DFT results

compound, symmetry, system, measured, method, remark, result
In3GaTe2Se2, F222, -, -, DFT (PBE), -, lattice constant a 7.054 Å; lattice constant b 11.70 Å; lattice constant c 11.80 Å; density 5.643 g/cm³; mean distance to the nearest neighbour 2.915 Å; shortest distance from In to its first shell of neighbours 2.656 Å
Na12In2CuAgO8, Amm2, -, -, r2SCAN meta-GGA, -, formation energy -1.16 eV/atom
24R-SiC, -, -, SiC (phase not stated): formation enthalpy = -15 kcal/mol (298 K), DFT (PBEsol), -, formation energy -0.27 eV/atom
beta-Li2SO4, P2_1/c, -0.75% uniaxial strain along [010], -, DFT (PBEsol), doubtful, hole mass (harmonic mean over directions) 6.293 m_e